* 180° domain wall on the (21-30) plane in wurtzite ZnO, IDB* inversion domain boundary, kinks every 2½ unit cells, wall step by motion of these kinks, biaxial strain of +3% normal to the c axis: r2SCAN+rVV10 (remark: this method missed its lab check) expansion across the wall 6 pm